First-principles data

formula; space group; system; theory; remark; result; expt.
low cristobalite (O2Si); -; neutral O vacancy defect, supercell of 24 atoms; GGA-PBE; -; average outward relaxation of the first-neighbor shell around the defect -0.293 Å; -
GeP; C2/m; sheet, 2 layers; LDA; -; ionization potential 4.9 eV; -
(001) orthorhombic MoSi6Ti2 surface; C222, #21; t_film = 6.5 Å; GGA-PBE; -; surface energy γ 1.9 J m-2; -
cubic Ge5Si3; P-43m, #215; -; GFN1-xTB (tight binding); -; B_0 74 GPa; -
MgO; -; (001) surface slab, around 10 angstroms thick, outermost magnesium swapped out for germanium; HSE; -; calculated direct gap E_g,dir 3.422 eV; -
RbAu; Pm-3m; Cd substituting for Au, 1 in 16; PET-OMat-S+D3(BJ) (machine-learned potential); -; energy of substitution 0.5 eV; -
BP; -; neutral B antisite on the P site in a sheet, supercell of 32 atoms; LDA; -; ionization potential 5.5 eV; -
hexagonal AsNi2Sb; P-6m2, #187; -; WC; -; density of states N(E) averaged over approximately E_F ± 0.4 eV 0.584 states/eV per atom; -
trigonal C2SiTa; P3m1, #156; -; RPBE; -; density of states N(E) averaged over approximately E_F ± 0.4 eV 0.252 states/eV per atom; -
monoclinic Al4InSb5; Cm, #8; -; r²SCAN; -; "a-axis lattice constant 7.660 Å; unit-cell edge length b 4.424 Å; c-axis lattice parameter 18.24 Å"; -
wurtzite GaSb; P63mc; (10-10) surface, 14.9 Å film; LAK; -; ionization potential 4.6 eV; GaSb (F-43m): ionisation energy 4.91 eV
(110) beta-Mg2Si surface; -; t_film = 9.0 Å; WC; -; ionization potential 3.8 eV; -
(110) tetragonal InN3ScY surface; I4mm, #107; t_film = 7.0 Å; GGA-PBEsol; -; CBM depth below vacuum 2.9 eV; -
tetragonal CdHgPbS5Sn2; I4mm, #107; -; GGA-PBE; -; ΔH_f -0.4 eV/atom; -
trigonal LiS6Ti3; P-3m1, #164; Zr substituting for Ti (site 1 of 2), sublattice concentration 1/12; LDA; -; density of states N(E) averaged over approximately E_F ± 0.4 eV 0.357 states/eV per atom; -
(001) orthorhombic CuO3Sr2 surface; Immm, #71; t_film = 18.8 Å; PBEsol+D3(BJ); doubtful: it includes the strain energy of another functional's geometry; surface energy γ 1.1 J m-2; -